DFT results

Cs2TlSc3F12 [R-3m] by DFT-HSE06 → calculated bandgap energy 6.56 eV
YMg2Pt2 [Cmc21] by DFT-r2SCAN → orbital-resolved DOS at E_F for Y 4d (eV⁻¹ per Y atom) 0.72, orbital-resolved DOS at E_F for Pt 5d (eV⁻¹ per Pt atom) 0.15